Compound & Symmetry & Case & Method & Remark & Result \\
\hline
CH$_3$CH(CH$_3$)NC(CH$_3$)O(a) → CH$_3$CH(CH$_2$)NC(CH$_3$)O(a) + H(a) on the Co(0001) facet & - & - & optB88-vdW//rev-vdW-DF2 & not checked against measurements & ΔE$_r$ (each adsorbed species calculated separately) 0.11 eV \\
oxidative attack of Br$_2$ on the Ge–S bond of the GeH$_2$(OH)–SGeH$_3$ cluster model of GeS$_2$ in water & - & with 3 extra water molecules treated explicitly, 1 mol L⁻¹ etchant, oxidation via a multistep mechanism & ωB97M-V/SMD//B3LYP-D4 & this method missed its lab check; the vibrations don't confirm a saddle & Gibbs energy of the second transition state relative to the separated reactants (Ge-O forms and Ge-S breaks, 25 °C) 31.2 kJ/mol \\
the gas-phase reaction Al(dmap)Cl2 → AlHCl2 + CH3N(CH3)CH2C(CH3)O & - & dmap: 1-dimethylamino-2-propoxide & ωB97M(2)//PBE0-D3(BJ) & the same calculation in ωB97M-V missed its lab check on main-group barriers; the saddle lies below the separated products & enthalpy of activation at 298 K for a single step 250.5 kJ/mol \\
wurtzite BeO & P63mc & interstitial As & hybrid DFT (HSE06) & this charge state isn't settled & shortest As–O bond length, q = +5 1.78 Å; shortest As–O bond length, q = +3 1.79 Å; shortest As–O bond length, q = +1 1.82 Å; shortest As–O bond length, q = 0 1.77 Å; shortest As–O bond length, q = -1 1.83 Å \\